Within r2SCAN+U, double perovskite yttrium nickel manganite (remark: without scattering by spins) is found to have a r2SCAN+U phonon thermal conductivity in the a direction at room temperature from Boltzmann transport theory of 7.60 W/m-K, a b-axis κL at room temperature from the phonon BTE with r2SCAN+U of 7.15 W/m-K, a lattice thermal conductivity along the c axis at room temperature (BTE, r2SCAN+U) of 7.84 W/m-K, a largest eigenvalue of κ_lat (r2SCAN+U, phonon BTE, T = 300 K) of 8.23 W/m-K and an average lattice thermal conductivity of the isotopically pure crystal at room temperature (BTE, r2SCAN+U) of 7.67 W/m-K. Ag2Cu2O3 (I41/amd) was studied in r2SCAN+U (remark: without scattering by spins), where its r2SCAN+U phonon thermal conductivity in the a direction at room temperature from Boltzmann transport theory equals 6.44 W/m-K, its b-axis κL at room temperature from the phonon BTE with r2SCAN+U equals 6.44 W/m-K, its lattice thermal conductivity along the c axis at room temperature (BTE, r2SCAN+U) equals 4.92 W/m-K, its largest eigenvalue of κ_lat (r2SCAN+U, phonon BTE, T = 300 K) equals 6.44 W/m-K and its average lattice thermal conductivity of the isotopically pure crystal at room temperature (BTE, r2SCAN+U) equals 6.00 W/m-K. 9R-barium manganese trioxide was studied in r2SCAN+U (remark: without scattering by spins), where its r2SCAN+U phonon thermal conductivity in the a direction at room temperature from Boltzmann transport theory equals 5.94 W/m-K, its b-axis κL at room temperature from the phonon BTE with r2SCAN+U equals 5.94 W/m-K, its lattice thermal conductivity along the c axis at room temperature (BTE, r2SCAN+U) equals 7.13 W/m-K, its largest eigenvalue of κ_lat (r2SCAN+U, phonon BTE, T = 300 K) equals 7.13 W/m-K and its average lattice thermal conductivity of the isotopically pure crystal at room temperature (BTE, r2SCAN+U) equals 6.36 W/m-K. Within r2SCAN+U, Nb4VO12 (P1) (remark: without scattering by spins) is found to have a r2SCAN+U phonon thermal conductivity in the a direction at room temperature from Boltzmann transport theory of 3.98 W/m-K, a b-axis κL at room temperature from the phonon BTE with r2SCAN+U of 3.88 W/m-K, a lattice thermal conductivity along the c axis at room temperature (BTE, r2SCAN+U) of 3.07 W/m-K, a largest eigenvalue of κ_lat (r2SCAN+U, phonon BTE, T = 300 K) of 4.05 W/m-K and an average lattice thermal conductivity of the isotopically pure crystal at room temperature (BTE, r2SCAN+U) of 3.63 W/m-K. Within r2SCAN+U, CuTiO3 (P-1) (remark: without scattering by spins) is found to have a r2SCAN+U phonon thermal conductivity in the a direction at room temperature from Boltzmann transport theory of 9.08 W/m-K, a b-axis κL at room temperature from the phonon BTE with r2SCAN+U of 8.49 W/m-K, a lattice thermal conductivity along the c axis at room temperature (BTE, r2SCAN+U) of 9.41 W/m-K, a largest eigenvalue of κ_lat (r2SCAN+U, phonon BTE, T = 300 K) of 10.12 W/m-K and an average lattice thermal conductivity of the isotopically pure crystal at room temperature (BTE, r2SCAN+U) of 8.09 W/m-K. Cu2NiO3 (Pmmn) was studied in r2SCAN+U (remark: without scattering by spins), where its r2SCAN+U phonon thermal conductivity in the a direction at room temperature from Boltzmann transport theory equals 25.63 W/m-K, its b-axis κL at room temperature from the phonon BTE with r2SCAN+U equals 20.13 W/m-K, its lattice thermal conductivity along the c axis at room temperature (BTE, r2SCAN+U) equals 15.62 W/m-K, its largest eigenvalue of κ_lat (r2SCAN+U, phonon BTE, T = 300 K) equals 25.63 W/m-K and its average lattice thermal conductivity of the isotopically pure crystal at room temperature (BTE, r2SCAN+U) equals 20.85 W/m-K. Within r2SCAN+U, CoSrGe2O6 (C2/c, No. 15) (remark: without scattering by spins) is found to have a r2SCAN+U phonon thermal conductivity in the a direction at room temperature from Boltzmann transport theory of 5.08 W/m-K, a b-axis κL at room temperature from the phonon BTE with r2SCAN+U of 4.17 W/m-K, a lattice thermal conductivity along the c axis at room temperature (BTE, r2SCAN+U) of 5.33 W/m-K, a largest eigenvalue of κ_lat (r2SCAN+U, phonon BTE, T = 300 K) of 5.67 W/m-K and an average lattice thermal conductivity of the isotopically pure crystal at room temperature (BTE, r2SCAN+U) of 4.94 W/m-K. Cr2O5P (C2/c, No. 15) was studied in r2SCAN+U (remark: without scattering by spins), where its r2SCAN+U phonon thermal conductivity in the a direction at room temperature from Boltzmann transport theory equals 9.31 W/m-K, its b-axis κL at room temperature from the phonon BTE with r2SCAN+U equals 5.03 W/m-K, its lattice thermal conductivity along the c axis at room temperature (BTE, r2SCAN+U) equals 6.27 W/m-K, its largest eigenvalue of κ_lat (r2SCAN+U, phonon BTE, T = 300 K) equals 9.35 W/m-K and its average lattice thermal conductivity of the isotopically pure crystal at room temperature (BTE, r2SCAN+U) equals 6.69 W/m-K.